Simulation summary

K3AuBr2 [I4/mmm] by r²SCAN + spin-orbit coupling -> energy separation of the spin-split valence bands 0.00 meV, α (VB spin splitting) 0.00 eV Å, conduction-band spin splitting 0.00 meV, spin-splitting strength α in the conduction band 0.00 eV Å
C6H10N18O4 [P21/c] by r²SCAN + spin-orbit coupling -> energy separation of the spin-split valence bands 0.00 meV, α (VB spin splitting) 0.00 eV Å, conduction-band spin splitting 0.00 meV, spin-splitting strength α in the conduction band 0.00 eV Å
ordered Li2Se0.8S0.2 [R-3m] by r²SCAN + spin-orbit coupling -> energy separation of the spin-split valence bands 0.00 meV, α (VB spin splitting) 0.00 eV Å, conduction-band spin splitting 0.00 meV, spin-splitting strength α in the conduction band 0.00 eV Å
K2Ge(OH)6 [R-3] by r²SCAN + spin-orbit coupling -> energy separation of the spin-split valence bands 0.00 meV, α (VB spin splitting) 0.00 eV Å, conduction-band spin splitting 0.00 meV, spin-splitting strength α in the conduction band 0.00 eV Å
ReO3Cl [P21/c] by r²SCAN + spin-orbit coupling -> energy separation of the spin-split valence bands 0.00 meV, α (VB spin splitting) 0.00 eV Å, conduction-band spin splitting 0.00 meV, spin-splitting strength α in the conduction band 0.00 eV Å
C14H16N2O2S [P-1] by r²SCAN + spin-orbit coupling -> energy separation of the spin-split valence bands 0.00 meV, α (VB spin splitting) 0.00 eV Å, conduction-band spin splitting 0.00 meV, spin-splitting strength α in the conduction band 0.00 eV Å
CsScSnCl6 [P312] by r²SCAN + spin-orbit coupling -> energy separation of the spin-split valence bands 21 meV, conduction-band spin splitting 21 meV
C26H19N3O6 [C2] by r²SCAN + spin-orbit coupling -> energy separation of the spin-split valence bands 0.00 meV, conduction-band spin splitting 0.00 meV
CsUO2(NO3)3 [R-3c] by r²SCAN + spin-orbit coupling -> energy separation of the spin-split valence bands 0.00 meV, α (VB spin splitting) 0.00 eV Å, conduction-band spin splitting 0.00 meV, spin-splitting strength α in the conduction band 0.00 eV Å
C3H3KN10O2 [P-1] by r²SCAN + spin-orbit coupling -> energy separation of the spin-split valence bands 0.00 meV, α (VB spin splitting) 0.00 eV Å, conduction-band spin splitting 0.00 meV, spin-splitting strength α in the conduction band 0.00 eV Å
Sr2Zn(BO3)2 [C2/m] by r²SCAN + spin-orbit coupling -> energy separation of the spin-split valence bands 0.00 meV, α (VB spin splitting) 0.00 eV Å, conduction-band spin splitting 0.00 meV, spin-splitting strength α in the conduction band 0.00 eV Å
ordered Rb0.25Na0.5Li0.25F [Cmcm] by r²SCAN + spin-orbit coupling -> energy separation of the spin-split valence bands 0.00 meV, α (VB spin splitting) 0.00 eV Å, conduction-band spin splitting 0.00 meV, spin-splitting strength α in the conduction band 0.00 eV Å